Computed values

Task: estimate the DFT (PBE) result for Pb$_{3}$SnTi$_{2}$O$_{9}$ (Pmm2).
Answer: cell volume per atom 14.6 Å³/atom

Task: estimate the DFT (PBE) result for CdCu$_{2}$ (I4/mmm).
Answer: cell volume per atom 14.9 Å³/atom

Task: estimate the DFT (PBEsol) result for ordered In$_{0.5}$Ga$_{0.5}$N (P$\bar{4}$m2) (-2% uniaxial strain along [100]).
Answer: cell volume per atom 13.2 Å³/atom

Task: estimate the GFN1-xTB (tight binding) result for InGa$_{2}$As$_{3}$ (I$\bar{4}$m2).
Answer: cell volume per atom 24.5 Å³/atom